Computed values

Formula	Symmetry	Case	Method	Remark	Result
second transition state in the aqueous cleavage of the Mo-N bond of MoO2(OH)-NHMoO2OH (a cluster model of the oxidised surface of a nitride of Mo) by H2O2 (keeping its O-O bond)	-	3 further explicit waters, etchant at 1 mol/L, a path on which the metal first binds the new group; at this point: H transfer	ωB97M-V/SMD//B3LYP-D4	-	Wiberg bond index (WBI) for the Mo-N bond to the departing group 0.23; IAO atomic charge at the Mo centre 1.86 e; IAO charge q(N) of the leaving atom -0.97 e
monoclinic HfO2	P21/c	Sn on Hf's site next to W on Hf's site, charge -2, spin 1, about C1 symmetry, nucleus: Hf with 7 O at 2.04 to 2.24 Å, 3.39 Å from the atom with the most spin	PBEsol on HSE06 geometries	-	N↑ − N↓ in the atom's Voronoi cell 0.012 electrons
indium gallium oxide (amorphous, 1 In per 5 Ga)	-	Ga atom (bonded to 4 O; 2.31 Å from the defect) at interstitial H (charge -1; as a hydroxyl; nearest metals Ga at 2.3 Å, Ga at 2.6 Å, In at 2.7 Å, Ga at 2.8 Å and Ga at 3.1 Å)	HSE06 on r2SCAN geometries	such values missed their lab check; a learned potential made the glass; metals trap two of the electrons, and in HSE06 such forms are almost never as stable as charge +1	⁷¹Ga quadrupole coupling constant (C_Q) 17.2 MHz
compressively strained SiO2/Si(001) (1.5% biaxial)	-	Si atom (bonded to 3 Si at 2.34 to 2.37 Å; 2.2 Å from the defect's centre; 3.3 Å into the Si from the interface) at a Si vacancy (charge 0; 2.1 Å into the Si from the interface) in a stack	r2SCAN ΔSCF on HSE06 geometries	atoms' shifts narrowly missed their lab check; one small model of the interface; the frozen core made Si's shifts 12% too large in test molecules	change in the same atom's Si 2p binding energy on introducing the defect -1.03 eV